We ran r2SCAN + defect scattering theory on a Pt dopant on a Rh site (PtRh) in RhSi (No. 62) (remark: not checked against measurements; only the initial slope, as a whole at.% may add far less; may not be converged with the cell's size) and found that its direction-averaged residual resistivity per atomic percent in the dilute limit is 37.8 μΩ cm per at.%, its a-axis residual resistivity per atomic percent in the dilute limit is 76.8 μΩ cm per at.%, its dilute-limit defect resistivity per at.% for current along b is 11.6 μΩ cm per at.% and its Δρ_0,c per at.% in the dilute limit is 25.0 μΩ cm per at.%.